Computed values

Crystal; Space group; Case; Method; Volume [Å³/atom]
IrMoO5; Amm2; under biaxial strain of -2.4% in the (001) plane; DFT (PBEsol); 12